Simulation summary

We ran rev-vdW-DF2 on the reaction CH3CH(CH3)NCH* → CH3C(CH3)NCH* + H* on Al-terminated NiAl(100) and found that its stretched C-H bond length in the TS geometry (bond breaking) is 1.57 Å, its imaginary frequency of the transition state (magnitude, rigid slab) is 600 cm-1, its net adsorbate charge at the transition state from Bader analysis is -2.12 e and its zero-point vibrational energy correction to the forward reaction barrier is -0.15 eV.
When the reaction Ti(CH3)2Cp2* → Ti(CH2)(CH3)Cp2* + H* on N/Ti-terminated TiN(100) is calculated with rev-vdW-DF2, the stretched C-H bond length in the TS geometry (bond breaking) is 1.73 Å, the imaginary frequency of the transition state (magnitude, rigid slab) is 91 cm-1, the net adsorbate charge at the transition state from Bader analysis is -0.21 e and the zero-point vibrational energy correction to the forward reaction barrier is -0.09 eV.
We ran rev-vdW-DF2 on *CH3CH2OH → *CH3CHOH + *H on CO*-precovered Mo(110), 10.7 CO* nm⁻² (1.12 nm² surface supercell) and found that its stretched C-H bond length in the TS geometry (bond breaking) is 1.50 Å, its imaginary frequency of the transition state (magnitude, rigid slab) is 962 cm-1, its net adsorbate charge at the transition state from Bader analysis is -0.18 e and its zero-point vibrational energy correction to the forward reaction barrier is -0.18 eV.
We ran rev-vdW-DF2 on the reaction Rh(C2H4)2(acac)* → Rh(CH3C(O)CHC(CH2)O)(C2H4)2* + H* on Rh(211) precovered with 5.6 CH3 per nm² (1.78 nm² cell, acac: acetylacetonate) and found that its stretched C-H bond length in the TS geometry (bond breaking) is 1.45 Å, its imaginary frequency of the transition state (magnitude, rigid slab) is 732 cm-1, its net adsorbate charge at the transition state from Bader analysis is -0.42 e and its zero-point vibrational energy correction to the forward reaction barrier is -0.15 eV.
When the reaction Co(tmeda)Cl2* → Co(CH3N(CH2)CH2CH2N(CH3)CH3)Cl2* + H* on Co/Si-terminated CoSi(100) precovered with 6.4 Cl per nm² (1.56 nm² cell, tmeda: tetramethylethylenediamine) is calculated with rev-vdW-DF2 (remark: the barrier may be too low, as DFT didn't follow the whole path), the stretched C-H bond length in the TS geometry (bond breaking) is 1.66 Å, the imaginary frequency of the transition state (magnitude, rigid slab) is 615 cm-1, the net adsorbate charge at the transition state from Bader analysis is -0.05 e and the zero-point vibrational energy correction to the forward reaction barrier is -0.18 eV.
We ran rev-vdW-DF2 on the reaction Ni(Me-amd)2* + O* → Ni(CH3NC(CH3)NCH2)(Me-amd)* + OH* on Ni(111) (Me-amd: N,N'-dimethylacetamidinate) (remark: the barrier may be too low, as DFT didn't follow the whole path) and found that its stretched C-H bond length in the TS geometry (bond breaking) is 1.63 Å, its H-O separation at the saddle point for the nascent bond is 1.07 Å, its imaginary frequency of the transition state (magnitude, rigid slab) is 412 cm-1, its net adsorbate charge at the transition state from Bader analysis is -1.20 e and its zero-point vibrational energy correction to the forward reaction barrier is -0.16 eV.
When tmeda* → CH3N(CH3)CH2CHN(CH3)CH3* + H* on Co/Si-terminated CoSi2(110) (tmeda: tetramethylethylenediamine) is calculated with rev-vdW-DF2, the stretched C-H bond length in the TS geometry (bond breaking) is 1.65 Å, the imaginary frequency of the transition state (magnitude, rigid slab) is 835 cm-1, the net adsorbate charge at the transition state from Bader analysis is -0.07 e and the zero-point vibrational energy correction to the forward reaction barrier is -0.21 eV.
We ran rev-vdW-DF2 on the reaction Ir(CH2CHCHCH2)(Cp)* → Ir(cyclo[CCHCHCHCH])(CH2CHCHCH2)* + H* on Ir(100) and found that its stretched C-H bond length in the TS geometry (bond breaking) is 1.40 Å, its imaginary frequency of the transition state (magnitude, rigid slab) is 457 cm-1, its net adsorbate charge at the transition state from Bader analysis is 0.17 e and its zero-point vibrational energy correction to the forward reaction barrier is -0.10 eV.
When the reaction Ti(N(CH3)2)2Cl2* → Ti(CH3NCH2)(N(CH3)2)Cl2* + H* on Al-terminated Al3Ti(110) precovered with 7.1 CH3 per nm² (1.4 nm² cell) is calculated with rev-vdW-DF2 (remark: the layer has a lower arrangement that the search missed; the program warned about an electronic state; the search may have missed a lower arrangement of the layer; the layer is metastable), the stretched C-H bond length in the TS geometry (bond breaking) is 1.97 Å, the imaginary frequency of the transition state (magnitude, rigid slab) is 166 cm-1 and the zero-point vibrational energy correction to the forward reaction barrier is -0.16 eV.
When the decomposition of surface-bound CH3CNH to surface-bound CH2CNH and hydrogen adatom on Pt(111) is calculated with rev-vdW-DF2, the stretched C-H bond length in the TS geometry (bond breaking) is 1.71 Å, the imaginary frequency of the transition state (magnitude, rigid slab) is 648 cm-1, the net adsorbate charge at the transition state from Bader analysis is -0.09 e and the zero-point vibrational energy correction to the forward reaction barrier is -0.18 eV.
We ran rev-vdW-DF2 on the CH2NH–H bond-breaking step CH3NH* → CH2NH* + H* on Al-terminated D023-ZrAl3(110) and found that its stretched C-H bond length in the TS geometry (bond breaking) is 1.66 Å, its imaginary frequency of the transition state (magnitude, rigid slab) is 653 cm-1, its net adsorbate charge at the transition state from Bader analysis is -1.81 e and its zero-point vibrational energy correction to the forward reaction barrier is -0.21 eV.
When CH3C(CH2)N* → CH2C(CH2)N* + H* on Al/Cu-terminated η2-CuAl(001) (axes b < c < a) is calculated with rev-vdW-DF2 (remark: the barrier may be too low, as DFT didn't follow the whole path), the stretched C-H bond length in the TS geometry (bond breaking) is 2.03 Å, the imaginary frequency of the transition state (magnitude, rigid slab) is 192 cm-1, the net adsorbate charge at the transition state from Bader analysis is -2.24 e and the zero-point vibrational energy correction to the forward reaction barrier is -0.17 eV.
We ran rev-vdW-DF2 on the elementary step *CH3CHCHC → *CH2CHCHC + *H on tetragonal-phase MoSi2(110) with mixed Mo/Si termination and found that its stretched C-H bond length in the TS geometry (bond breaking) is 1.63 Å, its imaginary frequency of the transition state (magnitude, rigid slab) is 846 cm-1, its net adsorbate charge at the transition state from Bader analysis is -2.11 e and its zero-point vibrational energy correction to the forward reaction barrier is -0.16 eV.
We ran rev-vdW-DF2 on *CH3CH(CH3)OH → *CH3CH(CH2)OH + *H on PF3*-precovered Ru(0001), 2.9 PF3* nm⁻² (1.02 nm² surface supercell) and found that its stretched C-H bond length in the TS geometry (bond breaking) is 1.54 Å, its imaginary frequency of the transition state (magnitude, rigid slab) is 947 cm-1, its net adsorbate charge at the transition state from Bader analysis is -0.02 e and its zero-point vibrational energy correction to the forward reaction barrier is -0.14 eV.
When the reaction CH3N* → CH2N* + H* on Al-terminated Ni2Al3(10-11) is calculated with rev-vdW-DF2, the stretched C-H bond length in the TS geometry (bond breaking) is 1.70 Å, the imaginary frequency of the transition state (magnitude, rigid slab) is 536 cm-1, the net adsorbate charge at the transition state from Bader analysis is -1.64 e and the zero-point vibrational energy correction to the forward reaction barrier is -0.16 eV.
When the loss of one H atom from adsorbed CH3C(C)C(CH)CH3 to the Al/Ru-terminated RuAl(110) surface, leaving CH3C(C)C(C)CH3* and H* is calculated with rev-vdW-DF2, the stretched C-H bond length in the TS geometry (bond breaking) is 1.54 Å, the imaginary frequency of the transition state (magnitude, rigid slab) is 771 cm-1, the net adsorbate charge at the transition state from Bader analysis is -1.46 e and the zero-point vibrational energy correction to the forward reaction barrier is -0.11 eV.